DFT results

When the gas-phase dissociative electron attachment e⁻ + cod → C8H11⁻ (SMILES [CH]1/C=C\CC/C=C\C1) + H (parent molecule: 1,5-cyclooctadiene) is calculated with CCSD(T)//ωB97X-D3(BJ) (remark: not checked against measurements), the minimum energy thermochemically required for the reaction at 0 K is 3.03 eV.

When iPrOH adsorbed on Ge(100)-(2×1), with one H on each dimer atom (non-dissociative adsorption, θ = 0.78 nm⁻²) is calculated with r2SCAN+rVV10, the Bader charge on the adsorbate (net, positive for electron loss) is -0.03 e and the ΔE_vac on adsorption is -0.31 eV.

When an interstitial O2 molecule in amorphous In-Ga-Zn oxide (In:Ga:Zn = 1:2:1) (located by a void, where at net charge 0 it sits as triplet molecular O2, one O free of metal bonds and the other forming a 2.32 Å Zn–O bond, electron chemical potential at the CBM, gaseous O2 as reference state) is calculated with r²SCAN (remark: a learned potential made the glass; not checked against measurements, and a related check on crystals missed; without dispersion; one site in one model), the formation energy of the defect in the 0 charge state is 1.16 eV, the formation energy of the defect in the -1 charge state is 0.47 eV and the formation energy of the defect in the -2 charge state is 0.08 eV.

When an isolated pair of neutral Ni and Tc atoms (lowest electronic state found, spin-unrestricted) is calculated with scalar-relativistic CCSD(T) (remark: less sure, as one determinant describes the pair poorly; unlike r2SCAN's), the N↑ − N↓ at 1 Å separation is 1 and the N↑ − N↓ at 1.3 Å separation is 1.

We ran HSE06 on r2SCAN geometries on an O atom (bonded to 1 In and 2 Ga; 3.96 Å from the defect) at interstitial H (charge -1; as a hydroxyl; nearest metals Ga at 2.3 Å, Ga at 2.6 Å, Ga at 2.7 Å, In at 2.8 Å and Ga at 3.1 Å) in In-Ga-O in the amorphous phase (In:Ga at. ratio 1:2) (remark: such values missed their lab check; a learned potential made the glass; metals trap two of the electrons, and in HSE06 such forms are almost never as stable as charge +1; includes a lasting rearrangement of the glass) and found that its C_Q (e²qQ/h) of ¹⁷O is 5.38 MHz.

When the decomposition of surface-bound CHNH to surface-bound CH and NH on silicon-terminated NbSi2(10-12) is calculated with harmonic transition-state theory on optB88-vdW//rev-vdW-DF2 (remark: the same calculation in rev-vdW-DF2 missed its lab check on barriers), the log10(k_f/s⁻¹) at 200 °C is 7.7, the log10(k_f/s⁻¹) at 300 °C is 8.7 and the log10(k_f/s⁻¹) at 400 °C is 9.4.

When gaseous Ti(CH2SiMe3)Cl3 (name: trichloro(trimethylsilylmethyl)titanium) is calculated with binary-encounter-Bethe (BEB) theory on Hartree-Fock orbitals with an ωB97M-V threshold (remark: not checked against measurements; Hartree-Fock's electronic state may differ from DFT's), the maximum total electron ionization cross section σ_max is 25.7 Å² and the peak position of the electron-impact ionization cross section is 73 eV.

When an AbA BaB AbA-stacked MoS2/WS2/MoS2 heterotrilayer (stacking notation starts at the bottom, capitals mark anions, common in-plane lattice imposed on the layers) is calculated with r2SCAN+rVV10 (remark: not checked against measurements), the out-of-plane distance between the interfacial atomic planes of layers 1 and 2 from the bottom is 3.124 Å and the out-of-plane distance between the interfacial atomic planes of layers 2 and 3 from the bottom is 3.124 Å.

When an O atom (bonded to 4 In at 2.19 to 2.38 Å) in In-Ga-O in the amorphous phase (In:Ga at. ratio 1:1) (pristine structure from quench run 3) is calculated with r2SCAN with semicore states (remark: such values missed their lab check; a learned potential made the glass), the C_Q (e²qQ/h) of ¹⁷O is -1.43 MHz.

When an inhibitor layer of butylphosphonic acid (bound by BuPO3H2 + OH* → PC4H10O3* + H2O) on model SiOCH: methylated a-SiO2, 2.8 Si-CH3 nm⁻², 1.4 OH nm⁻² (surface cell area 1.45 nm²) is calculated with ωB97M-V//r2SCAN+rVV10 (remark: r2SCAN+rVV10 missed its lab check on layers' densities and losses; another form might fill its gaps; one patch of a glass that a learned potential made; the slab may have a lower form), the coverage at saturation, defined by site exhaustion or by further molecules gaining over 0.6 eV less than the first is 0.7 molecules per nm².

When the reaction HfCp2Me2 → Hf(C5H5)2Me* + Me* (HfCp2Me2 = bis(cyclopentadienyl)dimethylhafnium) on amorphous Al2O3 with 7.2 OH per 100 Å² of surface (surface cell area 1.11 nm²) is calculated with r2SCAN+rVV10 (remark: this method missed its lab check on barriers; one patch of a glass that a learned potential made; other bonds change too; the slab has a lower form), the apparent activation energy relative to the separated reactants is 0.15 eV.

We ran r2SCAN with half a core hole on an O atom (neighbours Zn at 1.90 Å (which has 5 O), In at 2.04 Å (5 O), In at 2.09 Å (6 O)) in amorphous indium gallium zinc oxide with an atomic ratio of In:Ga:Zn = 1:1:2 (defect-free quenched model 1 in its rearranged, lower-energy state, convolved with a 1 eV broadening function, energy axis calibrated on the observed ZnO peak) (remark: not checked against measurements; a learned potential made the glass) and found that its absolute height of the 1st of 4 peaks in the oxygen K-edge absorption spectrum is 0.84 Mb, its maximum cross-section σ_max of O K-edge absorption peak 2 of 4 is 0.80 Mb, its maximum cross-section of the 3rd of 4 peaks in the O K-edge absorption spectrum is 0.78 Mb and its σ_abs at the 4th of 4 O K-edge maxima is 0.54 Mb.

We ran LAK on substitutional Si at the Hf site in an amorphous HfO2 stack between W(110) electrodes with 6.2 extra O/nm² (amorphous HfO2 region, 3.2 Å away from the last atomic plane of the electrode at interface 1, bonded to 7×O, 8.8×10¹³ cm⁻²) (remark: one site in one model; includes a wider rearrangement of the stack; only its sign was checked against measurements) and found that its Δφ_bn (positive if EWF rises) is 0.03 eV.

We ran RPBE-D3//r2SCAN+rVV10 on Al(NMe2)3 adsorbed on Si(100)-(2×1), with one H on each dimer atom (coverage 0.85 per nm², intact) (remark: not checked against measurements; counts from the monomer, though the vapour can be largely dimers; at best metastable, as a reacted form is lower in r2SCAN+rVV10) and found that its binding energy to the surface (negative if bound) is -0.58 eV.

When the Au_Hf defect in baddeleyite-type HfO2 (N↑ − N↓ equivalent to 0 μB at q = -1 and 1 μB at q = -2) is calculated with DD-r2SCAN (remark: such values missed their lab check), the FWHM at 0 K of the luminescence from electron capture by a centre of charge -1 is 0.62 eV.

When an isolated neutral Al–Ag atom pair (lowest electronic state found, head-on collision, vs. center-of-mass energy) is calculated with scalar-relativistic Hartree-Fock (remark: not checked against measurements), the minimum approach distance at an energy of 1 eV is 2.031 Å, the minimum approach distance at an energy of 3 eV is 1.820 Å, the minimum approach distance at an energy of 10 eV is 1.533 Å, the minimum approach distance at an energy of 30 eV is 1.271 Å, the minimum approach distance at an energy of 100 eV is 1.007 Å and the minimum approach distance at an energy of 300 eV is 0.767 Å.